Crystal & Case & Functional & Remark & Energy of the initial state relative to the neutral dangling bond alone, H2 in the gas and an electron at the conduction edge of Si [eV] & Energy of the transition state relative to the neutral dangling bond alone, H2 in the gas and an electron at the conduction edge of Si [eV] \\
\hline
silicon dangling bond with two Si neighbors and one O neighbor, near the interface of a HfO$_2$/SiO$_2$ bilayer on Si(001) & 0.5 Å into the Si from interface 4, the lower (001) face of Si against SiO2, total charge -1, reaction: Si-H + H in a bond of the channel → bare Si + H2 & HSE06 & one path at one site in one model; the bonds that change differ from those named; this method missed its lab check & -0.78 & 0.75 \\
O₂Si≡Si• centre near the SiO$_2$/Si(110) interface & 1.4 Å into the amorphous SiO2 from interface 1, total charge -1, reaction: Si-H + H in a bond of the channel → bare Si + H2 & HSE06 & one path at one site in one model; the bonds that change differ from those named; this method missed its lab check & -0.28 & 1.50 \\